Calculated properties

According to r²SCAN+rVV10, the etch step F(g) → F (on the site's own Ge), with none of the surface's bonds parted (the first reaction of F• near the Ge-Ge back bond of (*Ge)3GeCl) on Cl/Ge(111) at a coverage of one Cl on every top-layer Ge atom (computational cell spanning 1.25 nm² in the surface plane) (remark: a state is metallic, and so sensitive to the k-mesh; the etchant has already bound at the start; the saddle may be that of another motion; so low a frequency is only rough) has a lower limit of the transition-state imaginary vibrational frequency of 114 cm^-1.

At the RPBE level, SiC (F-43m) (in shear on (110) along [001], other stresses relaxed) (remark: not checked against measurements) shows a critical engineering shear strain at the stress peak of 26.2 %.

At the r2SCAN level, the arsenic dangling bond (backed by two gallium atoms and one indium atom) with added chlorine near the interface of In$_{0.5}$Ga$_{0.5}$As(110) with Al$_2$O$_3$ (1.0 Å into the In$_{0.5}$Ga$_{0.5}$As from interface 2, lower (110) face of In$_{0.5}$Ga$_{0.5}$As against Al$_2$O$_3$) (remark: one site in one model; shallow levels aren't counted; a lower structure may be missing; the passivant also bonds to other atoms; a nearby site is lower; a lower state of another sort isn't counted) shows a stable charge state for E$_F$ from E$_V$ to E$_C$ in In$_{0.5}$Ga$_{0.5}$As of 0.00 e.

According to LAK + defect scattering theory, interstitial F in Ni2Al3 (P-3m1) (having pushed one Ni off its site) (remark: not checked against measurements; less reliable, as a host atom has left its site) has a Tr(Δρ$_0$)/(3c) (c → 0) of 28.6 μΩ cm per at.%.